Calculated properties

Q: What does r2SCAN give for CrFe4Rh (F-43m)?
A: The magnetic moment is 2.5 μB/atom.